First-principles data

formula	space group	case	method	remark	result
orthorhombic Si2GeN4	Imma, #74	-	DFT (PBEsol)	doubtful	formation energy from the elements -0.72 eV per atom
WRuO4	Cmmm	(100) surface, 13.5 Å film	DFT (PBEsol)	-	average nearest-neighbor distance ⟨dNN⟩ 1.905 Å; z_max − z_min of the slab's atomic positions 13.36 Å; minimum atomic pair distance r_min 1.780 Å
GeSi3C3Sn	Pmm2	-	DFT (r2SCAN)	-	formation energy from the elements 0.21 eV per atom
triclinic Al3InP2As2	P1, #1	-	GFN1-xTB (tight binding)	-	mixing enthalpy with respect to Cm In2PAs and Cm Al2PAs -170.6 meV/atom